| crystal | symmetry | system | method | result | measured |
|---|---|---|---|---|---|
| Sn3S5Se | #156 | substitutional Sb on the S site (site 3 of 5), Sb doping level: 20% | PBE+D3(BJ) | a-axis length 3.683 Å; c-axis length 18.34 Å; mean dopant-site bond length (CN = 3) 3.068 Å; change in average atomic volume 4.016 % | - |
| CaF2 | #225 | - | r²SCAN | a-axis length 5.451 Å; calculated density 3.202 g/cm³; average nearest-neighbour interatomic distance 2.360 Å; average bond length from Ca to its 8 closest atoms 2.360 Å | a = 5.463 Å, density 3.18 g/cm³ (natural) |
| ordered Ga0.5Al0.5N | #156 | substitutional Sn on the Al site (site 2 of 2), substitution level 1/8 | r²SCAN | a-axis length 3.177 Å; c-axis length 10.33 Å; mean dopant-site bond length (CN = 4) 2.107 Å; change in average atomic volume 3.574 % | - |
| Sn4Au | #15 | - | GGA-PBEsol | a-axis length 6.545 Å; lattice parameter b 11.79 Å; c-axis length 6.464 Å | - |
| AlGaSc2O6 | #146 | - | GGA-PBEsol | a-axis length 5.109 Å; c-axis length 13.74 Å | - |
| W4MoN5 | Amm2 | - | r²SCAN | a-axis length 2.881 Å; lattice parameter b 2.852 Å; c-axis length 24.74 Å | - |
| TiSi | #65 | substitutional Zr on the Ti site, substitution level 1/16 | r²SCAN | a-axis length 3.655 Å; lattice parameter b 4.221 Å; c-axis length 3.805 Å; mean dopant-site bond length (CN = 12) 2.837 Å; change in average atomic volume 1.748 % | - |
| CoNiCu2 | Cm | Al substituting for Co (next to 2 Co, 5 Cu and 5 Ni), 1 in 6 | GGA-PBE | a-axis length 8.427 Å; lattice parameter b 2.516 Å; c-axis length 8.800 Å; mean dopant-site bond length (CN = 12) 2.550 Å; change in average atomic volume 0.836 % | - |
| BaTiO3 | Pm-3m | Ni substituting for Ti, 1 in 8 | LDA | a-axis length 3.923 Å; mean dopant-site bond length (CN = 6) 1.926 Å; change in average atomic volume -1.249 % | - |
| monoclinic InSe | - | - | r²SCAN+D3(BJ) | a-axis length 11.73 Å; lattice parameter b 4.104 Å; c-axis length 4.760 Å; calculated density 5.991 g/cm³; average nearest-neighbour interatomic distance 2.677 Å; β (conventional cell) 110.3 deg | InSe (phase not stated): density 5.55 g/cm³ |
| TaNbO5 | Pm | N substituting for O (next to 2 Ta), 1 in 20 | r²SCAN | a-axis length 3.841 Å; lattice parameter b 3.856 Å; c-axis length 6.858 Å; mean dopant-site bond length (CN = 2) 1.988 Å; change in average atomic volume 0.128 % | - |
| PtSSe | #10 | substitutional Sb on the Se site, Sb doping level: 25% | PBE+D3(BJ) | a-axis length 4.872 Å; lattice parameter b 3.689 Å; c-axis length 6.387 Å; mean dopant-site bond length (CN = 3) 2.656 Å; change in average atomic volume 2.560 % | - |